Task: estimate the GGA-PBEsol result for cobalt on the platinum site (site 2 of 4) in calcium hafnium platinum phosphide (Ca2HfPt7P3) (F222, no. 22) (site fraction 1/14).
Answer: substitution energy 0.8 eV

Task: estimate the HSE result for chromium on the aluminum site in intermetallic NbRu2Al (Fm-3m, no. 225) (site fraction 1/8).
Answer: substitution energy 3.2 eV